First-principles data

1. α-alumina, Al-site vacancy, overall spin moment 2 μB when the defect charge is -1, 1 μB when it is -2, metastable arrangement when it is -1: HISS + one-dimensional multiphonon theory with HSE06 coupling (remark: from an extrapolated curve; near or past the s-wave limit, so it only shows fast capture; such values missed their lab check badly, and real capture can be far faster) direct non-radiative multiphonon capture cross-section for holes at 300 K, defect initially in charge state -2 3.8e-14 cm²